First-principles data

compound & space group & case & functional & remark & result \\
\hline
KLiO & Cmce, #64 & +0.75% shear strain between [100] and [010] & DFT (r2SCAN) & - & frequency of the lowest Γ-point optical mode (negative values denote imaginary frequencies) 24.91 cm^-1; orientationally averaged electronic relative permittivity ε$_{r}$,∞ 2.836; polarization-averaged long-wavelength refractive index 1.684 \\
Ga$_{4}$PAsSb$_{2}$ & R3m, #160 & - & DFT-PBEsol & - & density of states within about 0.2 eV of the Fermi energy 0.037 states/eV per atom; G$_{H}$ 35.97 GPa; Young's modulus (Voigt–Reuss–Hill average) 90.12 GPa; stiffness matrix element C11 112.0 GPa; stiffness matrix element C12 36.97 GPa; stiffness matrix element C13 30.36 GPa \\
CaNi3ZnAl & P2/m & - & DFT (r2SCAN) & - & distance from zinc to the closest atom in its first coordination shell 2.531 Å; longest Zn–neighbour distance in the first coordination sphere 2.596 Å \\
InGa$_{3}$P$_{2}$As$_{2}$ & P3m1, #156 & - & DFT (LDA) & - & frequency of the lowest Γ-point optical mode (negative values denote imaginary frequencies) 46.23 cm^-1 \\
LaAuGa6 & P4/mmm & - & HSE12s & without LO-TO splitting & maximum zone-center phonon frequency (no LO-TO splitting) 256 cm^-1 \\
TiRhSi & P6$_{3}$/mmc, #194 & - & PET-OMAD-S (machine-learned potential) & - & stiffness matrix element C44 13.71 GPa; isotropic Poisson ratio (VRH) 0.406; polycrystalline longitudinal sound velocity 5.734 km/s; S-wave velocity of the polycrystalline material 2.277 km/s; θ$_{D}$ from elastic constants 320.8 K \\
In$_{2}$AlP$_{2}$As & Cm, #8 & - & DFT-PBEsol & - & directionally averaged hole effective mass (harmonic mean) 0.168 m0; G$_{H}$ 34.20 GPa; Young's modulus (Voigt–Reuss–Hill average) 88.05 GPa; isotropic Poisson ratio (VRH) 0.287; empirically estimated Vickers hardness 5.165 GPa \\
Mg$_{2}$Ru$_{3}$In & Cmmm, #65 & - & PET-OMat-S (machine-learned potential) & without LO-TO splitting & maximum zone-center phonon frequency (no LO-TO splitting) 326 cm^-1 \\
La$_{4}$O$_{4}$TeS & Cmmm, #65 & - & DFT-PBEsol & - & θ$_{D}$ from elastic constants 264.7 K \\
Ca$_{2}$Zn$_{2}$SeTe$_{3}$ & Cm, #8 & - & DFT-PBEsol & doubtful & ε$_{s}$ 16.9 \\
Pb$_{5}$SSe$_{4}$ & C2/m, #12 & - & r2SCAN+rVV10 & doubtful & CBM effective mass 0.15 m0 \\
TaNbC$_{2}$ & R3m, #160 & - & DFT (r2SCAN) & - & theoretical E$_{gap}$ 0.00 eV \\